First-principles data

interfacial Bi at coincident Mo(110)/Ru(0001), Γ = 1/1.05 atoms/nm², 15:16 interface supercell, twisted by 24.7°, Ru lattice strained 3% and 0.9%
functional: r²SCAN
remark: not checked against measurements; an idealized interface, with no sites tried inside the Ru
segregation energy at the most stable site, relative to a substitutional site in bulk Mo (negative = favorable segregation): -0.84 eV

the gas-phase oxidative addition MoCl4 + GeH4 → MoH(GeH3)Cl4
functional: transition-state theory with Eckart tunneling on r²SCAN-D4//ωB97X-D3(BJ)
remark: the same calculation in ωB97M-V missed its lab check on rates; part of the path wasn't followed, so the barrier may be higher; needs a change of spin, so may be far slower; may be far slower at low pressure; a path in another spin may be far faster
log10 of the singlet-channel high-pressure limiting rate coefficient in cm³ molecule⁻¹ s⁻¹ at 100 °C: -30.3
log10 of the singlet-channel high-pressure limiting rate coefficient in cm³ molecule⁻¹ s⁻¹ at 200 °C: -26.7
log10 of the singlet-channel high-pressure limiting rate coefficient in cm³ molecule⁻¹ s⁻¹ at 300 °C: -24.3
log10 of the singlet-channel high-pressure limiting rate coefficient in cm³ molecule⁻¹ s⁻¹ at 400 °C: -22.6

GaP (P63mc), cleavage on the (10-10) plane, wurtzite structure, cut between atomic planes 2.22 Å apart, with Ga and P outermost on both sides
functional: r²SCAN
unrelaxed separation energy at an opening displacement of 0.15 Å: 0.088 J/m2
unrelaxed separation energy at an opening displacement of 0.3 Å: 0.292 J/m2
unrelaxed separation energy at an opening displacement of 0.45 Å: 0.553 J/m2
unrelaxed separation energy at an opening displacement of 0.55 Å: 0.738 J/m2
unrelaxed separation energy at an opening displacement of 0.6 Å: 0.832 J/m2
unrelaxed separation energy at an opening displacement of 0.8 Å: 1.190 J/m2

OH adsorbed on the clean Re(0001) surface, molecularly adsorbed at 0.95 per nm²
functional: rev-vdW-DF2
shortest O-Re bond length between adsorbate and surface: 2.16 Å

wet-etch step in which aqueous OH⁻ breaks the Ge-Si bond of the SiGe cluster model Ge(SiH₃)(OH)₂-SiH₃, 1 explicit waters beyond the reactants, c(etchant) = 1 mol/L, associative
functional: PBE0-D3(BJ)/SMD//B3LYP-D4
remark: this method missed its lab check; the change with temperature is unreliable; with so few waters the barrier may be far off; ωB97M-V's barriers for Ge and SiGe are far above those from measured etch rates
log10 of the reaction rate per bond in 1/s from the Eyring equation at 80 °C with 1 M etchant: 3.1

Al2 Au1 (Fm-3m), freestanding 1.7-nm-thick (110)-oriented thin film, at 300 K, for charge transport in the [001] direction in a slab of 8 atomic planes
functional: PBEsol + non-self-consistent spin-orbit coupling on rescaled r²SCAN geometries
remark: not checked against measurements
ballistic Landauer conductance per unit width at μ − EF = -0.2 eV: 10.4 G₀/nm
ballistic Landauer conductance per unit width at μ − EF = -0.1 eV: 11.1 G₀/nm
ballistic Landauer conductance per unit width at μ − EF = +0.1 eV: 11.3 G₀/nm
ballistic Landauer conductance per unit width at μ − EF = +0.2 eV: 10.9 G₀/nm

SiH(CH₃)₃ + CH₃ → Si(CH₃)₃ + CH₄ (abstraction, gas phase)
functional: ωB97M-V//ωB97X-D3(BJ)
Eckart κ(T) for the highest transition state at T = 100 °C: 2.6
Eckart κ(T) for the highest transition state at T = 200 °C: 1.8
Eckart κ(T) for the highest transition state at T = 300 °C: 1.5
Eckart κ(T) for the highest transition state at T = 400 °C: 1.3

Al(acac)(CH₃)₂/Pt(111) adsorption complex, acac: acetylacetonate
functional: detailed balance with unit sticking on rev-vdW-DF2
remark: this method missed its lab check on binding energies; a bond is so stretched that an adsorbate may be little more than its pieces; some starts fell apart, so it may be short-lived
log10(k_des/s⁻¹) at 200 °C: 1.9
log10(k_des/s⁻¹) at 300 °C: 5.1
log10(k_des/s⁻¹) at 400 °C: 7.2

a Si vacancy near the interface of SiO2 on 4H-SiC(11-20), 0.7 Å into the 4H-SiC from interface 2, at a site bonded to 3 C + 1 O
functional: HSE06
remark: one site in one model; a metastable level; the defect moves or rebonds away from this site; includes a wider rearrangement of the stack; its rebonding leaves an atom further out short of a bond; a broken-symmetry spin state; this method missed its lab check
thermodynamic charge-state transition energy (0/-1) measured from the valence band top of amorphous SiO₂: 3.79 eV
trap depth below the conduction band of amorphous SiO₂, 0/-1 transition: 3.69 eV

gaseous Co(SiH3)(CO)3⁻, doublet, rearranged, anion of: tricarbonyl(silyl)cobalt
functional: ωB97X-D3(BJ)
zero-point energy: 1.336 eV

amorphous In-Zn oxide (In:Zn = 1:5), Zn atom (neighbours O at 1.95, 2.01, 2.04 and 2.05 Å; nearest metal Zn at 2.78 Å; 2.26 Å from the defect) at an O vacancy with one H 2.7 Å away (charge 0; as H on metal; the missing O was bonded to 1 In and 2 Zn; the metals nearest to the vacant site are In at 1.7 Å, Zn at 2.2 Å, Zn at 2.5 Å, Zn at 2.6 Å and Zn at 3.1 Å)
functional: r²SCAN
remark: not checked against measurements; a learned potential made the glass; the isotropic part lacks core polarization; this form is never the stable one in HSE06
Fermi contact term a_iso for ⁶⁷Zn: -4.3 MHz
⁶⁷Zn hyperfine coupling Axx (smallest-magnitude principal value): -4.0 MHz
zinc-67 principal hyperfine parameter A of intermediate magnitude: -4.1 MHz
zinc-67 principal hyperfine parameter A of largest magnitude: -4.8 MHz

aqueous-phase [Nb(C₆H₄O₂)(C₆H₅O₂)(OH)₂(H₂O)], distorted octahedral, singlet, ligand bound by 3 phenolic O, protonated at phenolic O; ligand, in any protonation state: catecholate
functional: ωB97M-V/SMD//B3LYP-D4 with no outer waters
net atomic charge of niobium from intrinsic atomic orbitals: 1.88 e
total IAO charge on coordinated C₆H₄O₂: -0.97 e
total IAO charge on coordinated C₆H₅O₂: -0.32 e
mean q_IAO per OH ligand: -0.35 e
net IAO charge on the coordinated water molecule: 0.10 e
charge of the most positive hydrogen atom in the intrinsic atomic orbital basis: 0.430 e

corundum (Al₂O₃), defect pair of a zinc dopant on an aluminum site and a zinc dopant on an aluminum site, charge -1, spin 1/2, about C1 symmetry, nucleus: Al with 6 O at 1.86 to 1.97 Å, 1.86 Å from the atom with the most spin
functional: r²SCAN on HSE06 geometries
remark: HSE06, which gave the structure, may spread the hole too far
aluminum-27 nuclear quadrupole coupling eQV_zz/h: -1.37 MHz
spin-up minus spin-down electron count in the atom's Voronoi cell: -0.003 electrons

monoclinic ZrO2 (P21/c), Cl on O's site next to N on O's site, charge -1, spin 1/2, on the O site with 4 Zr at a mean 2.21 Å and the O site with 3 Zr at a mean 2.09 Å, about C1 symmetry, nucleus: Zr with 7 O at 2.04 to 2.31 Å, 3.27 Å from the atom with the most spin
functional: PBEsol on HSE06 geometries
remark: not checked against measurements
⁹¹Zr nuclear quadrupole coupling constant (NQCC): -19.3 MHz

bare (100) surface of TiN, ordered monolayer of the alkyne C12H5F17 (R-C≡CH → RCC* + ½ H2, R = 1H,1H,2H,2H-perfluorodecyl), 3.2 molecules/nm², 2 per cell
functional: r²SCAN+rVV10 on rev-vdW-DF2 geometries
remark: not checked against measurements
ΔE_rxn per molecule (vs uncoated surface + gas, negative if favourable): -1.29 eV
work function of the unfunctionalized surface: 2.79 eV

rutile TiO₂, palladium dopant on a titanium site, μ_tot(q = 0) = 0 μB, μ_tot(q = -1) = 1 μB
functional: HSE06 + one-dimensional multiphonon theory
remark: depends on the cell's size; from an extrapolated curve; such values missed their lab check badly, and real capture can be far faster
direct nonradiative multiphonon electron capture cross section at T = 300 K, initial charge state 0: 4.1e-17 cm²
direct nonradiative multiphonon electron capture cross section at T = 150 K, initial charge state 0: 4e-17 cm²
direct nonradiative multiphonon electron capture cross section at T = 450 K, initial charge state 0: 5e-17 cm²
electron capture coefficient Cn at 300 K by direct multiphonon capture, initial charge state 0: 5e-10 cm³/s
local Arrhenius activation energy of the electron-capture cross-section σn at about 300 K, trap charge 0 before capture: 0.01 eV

5-coordinated surface site of ScF₃ (100), ligand transfer F* + TiCl4 → Cl* + TiFCl3, which hands Cl to a top Sc atom (originally bonded to 5 F; already with 1 Cl in place of as many F), 1.62 nm^2 surface supercell
functional: r²SCAN+rVV10
remark: other bonds change too; the saddle covers only part of the step
Bader charge of the reacting F atom at the transition state: -0.75 e
Bader charge of the reacting Ti atom at the transition state: 2.12 e
Bader charge of the reacting Cl atom at the transition state: -0.56 e

reaction Hf(CH3)2(Cp)* → Hf(CH3)2* + (Cp)* on Si-terminated HfSi(210) (axes b < c < a)
functional: optB88-vdW//rev-vdW-DF2
remark: this method puts whole depositions too far uphill
reaction energy for separately adsorbed reactants and products: 0.79 eV

hydroxylated β-Ga2O3(010), with 5.8 terminal OH and 5.8 bridging OH per nm², reaction O-Ga(NMe2)2* + H2O → O-Ga(NMe2)(OH)* + HNMe2 (co-reactant's ligand exchange; following O-H* + Ga(NMe2)3 → O-Ga(NMe2)2* + HNMe2; the grafted Ga is bonded to one O and one OH of the surface), 1.37 nm² cell
functional: RPBE//r²SCAN+rVV10
remark: not checked against measurements
adsorption energy prior to reaction, negative for binding: -0.18 eV
energy of reaction from isolated reactants to isolated products, at the best site identified: -1.28 eV
reaction energy ΔE, separated reactants → adsorbed products (before desorption): -0.12 eV

alpha-quartz SiO2 (P3221), S on O's site next to interstitial O, charge +1, spin 1/2, about C1 symmetry, nucleus: Si with 4 O at 1.58 to 1.69 Å, 2.82 Å from the atom with the most spin
functional: r²SCAN on HSE06 geometries
spin-up minus spin-down electron count in the atom's Voronoi cell: 0.002 electrons

pristine (111) facet of Rh, ordered monolayer of the thiol C6H6S (R-SH → RS* + ½ H2, R = phenyl), 3.22 molecules/nm², 1 per cell
functional: rev-vdW-DF2
remark: this kind of calculation missed its lab check; such tilts were far too large
chain tilt angle from the surface normal: 61 °

interstitial F in a stack of monoclinic HfO2(010) between TiN(001) electrodes with 7.5 more O per nm², 10.8 Å from the electrode's outer plane at interface 2, in the monoclinic HfO2, 9.4×10¹³ per cm²
functional: HSE06
remark: one site in one model; far spins add noise; only one void was searched; not checked against measurements
E_f(EF,electrode) relative to molecular F₂: -1.79 eV

pristine molybdenum (110) substrate, Si atom (in BrSi; bonded to Br, and to 4 Mo of the surface) of reacted SiBr4 (split into BrSi (on Mo) and 3 × Br (on Mo)), at a coverage of 0.89/nm²
functional: r²SCAN ΔSCF on r²SCAN+rVV10 geometries
remark: not checked against measurements; other products may be lower
XPS chemical shift of Si 2p3/2 vs. Si bonded to 4 Br in SiBr₄(g) (adsorbate-free surface work function added): -5.99 eV
silicon 2p3/2 chemical shift (initial-state part, relative to silicon bonded to 4 Br in SiBr₄ vapour, after adding the work function of the surface without adsorbates): -2.94 eV
final-state (FS) term of the Si 2p3/2 CLS (ref. Si bound to 4 Br in SiBr₄ gas, adsorbate-free surface WF added): -3.05 eV

Ruddlesden-Popper Sr4Sn3O10, stress-free, space group P21/c, the ideal Ruddlesden-Popper cell's axes a ≤ b
functional: PBEsol on r²SCAN+rVV10 geometries
remark: not checked against measurements; the Ruddlesden-Popper cell can't hold tilts that may lower it
average Born effective charge of Sr along the a axis: 2.46 e
mean Sr BEC along b: 2.46 e
average dynamical effective charge of strontium in the c direction: 2.59 e
average Born effective charge of Sn along the a axis: 4.28 e
mean Sn BEC along b: 4.28 e
average dynamical effective charge of tin in the c direction: 3.98 e

layered hexagonal AlN co-doped with 16.7 cat% Ca and 16.7 cat% Ti, held flat, film constrained in plane to the (0001) net of the wurtzite phase, equibiaxial strain 0%, alloy modeled by one Al₃₂Ca₈Ti₈N₄₈ SQS
functional: LDA
remark: not checked against measurements
lattice parameter a: 3.229 Å
unit-cell parameter c: 4.459 Å

beta-Si₃N₄, defect pair of a carbon dopant on a silicon site and a carbon dopant on a silicon site, total magnetic moment 0 μB for q = -2 and 1 μB for q = -3, metastable configuration at q = -2
functional: r²SCAN
remark: it has rearranged away from the named sites; one charge is never the lowest (negative U); the carrier changes its orbital on the way; one vibration describes it poorly; such barriers missed their lab check, and real ones can be far lower
Marcus electron-capture barrier, q = -2: 0.06 eV

C1 N4 Si2 (Aea2), rhodium dopant on a silicon site
functional: r²SCAN with HSE06 band edges
no-phonon line energy for electron trapping by the defect in charge state 0: 3.47 eV
reorganisation energy λ for electron capture by a centre of charge 0: 0.65 eV
mean phonon energy ħω for electron capture at q = 0: 106 meV
classical energy barrier to non-radiative electron capture by the defect in charge state 0: 3.03 eV
emission bandwidth at 300 K for electron capture by a center of charge 0: 0.63 eV

gaseous Rh(NH3)⁻, triplet, in loosely held pieces, anion of: amminerhodium
functional: ωB97X-D3(BJ)
r(Rh-N): 3.418 Å

β-SiC, defect pair of an aluminum dopant on a silicon site and a phosphorus dopant on a silicon site, 3C polytype, charge 0, Cs symmetry, atom: the defect's P, with 4 C as neighbours
functional: PBEsol at r²SCAN's lattice
Einstein frequency along the stiffest axis (all other atoms fixed): 531 1/cm

clean W(110) surface after addition of 14.2 H/nm², recoil ejection of WH from the surface, WH kicked as a unit along the outward surface normal, shared ligands included, bound by 10 W-W, 2 W-H and 2 H-W bonds, W 1.10 Å below the topmost atom, 0.85 nm² supercell, T = 0 K
functional: r²SCAN molecular dynamics
remark: not checked against measurements
residual outward Ek of escaped W (est., E_recoil = 11.74 eV): 0.55 eV
residual outward Ek of escaped W (est., E_recoil = 14.98 eV): 4.28 eV

defect complex V_O + 2 F near the heterointerface of an amorphous La₂O₃ film on amorphous SiO₂, in the amorphous La₂O₃, 1.8 Å away from interface 1
functional: HSE06
remark: one site in one model; this method missed its lab check
A_iso(17O) of the atom with the highest spin population, q = +1: -41.4 MHz

wurtzite-phase CdS (P6_3mc) with an Cl concentration of 5.5×10²⁰ cm⁻³ (2.78% of the S sites), ordered neutral dopants, r2SCAN+rVV10 lattice parameters of the pristine host, spin-orbit coupling neglected
functional: HSE06 on r²SCAN geometries
remark: not checked against measurements
scattering potential of the dopant for conduction electrons (product of cell volume and r.m.s. matrix element, wave vector change 0.47 Å⁻¹, 0.85 eV from the band edge): 66 eV Å³